Simulation summary

Crystal  System  Method  Remark  Initial-state In 1s binding-energy shift (relative to its element's mean in the defect-free film) [eV]  Initial-state In 1s binding-energy shift (relative to the same atom without the defect) [eV]
low-density amorphous InGaZnO4 (4.75 g/cm³)  In atom (with a share of the trapped electrons; neighbours O at 2.14, 2.18, 2.19 and 2.19 Å; nearest metal Ga at 2.64 Å; 2.55 Å from the defect) at an O vacancy holding one H (charge -1; as H on metal; the missing O was bonded to 1 In, 1 Ga and 2 Zn; nearest metals Zn at 1.7 Å, Ga at 2.0 Å, Zn at 2.3 Å, In at 2.5 Å and Zn at 3.2 Å)  r2SCAN  not checked against measurements; a learned potential made the glass; it may ionize in a larger cell; metals trap two of the electrons, and in HSE06 such forms are almost never as stable as charge +1; without the cell's charged background, about 0.2 eV higher per unit of positive charge; with the core hole its sign may differ  -0.24  -0.36
non-crystalline In–Ga–Zn oxide with [In]:[Ga]:[Zn] = 4:1:1  In atom (bonded to 6 O; to 5 O without the defect; 3.98 Å from the defect) at an O vacancy holding two H (charge 0; as two H on metals; the missing O was bonded to 4 In; nearest metals In at 2.2 Å, In at 2.2 Å, In at 2.2 Å, In at 2.3 Å and In at 3.7 Å)  r2SCAN  not checked against measurements; a learned potential made the glass; includes a lasting rearrangement of the glass; with the core hole its sign may differ  -0.04  -0.18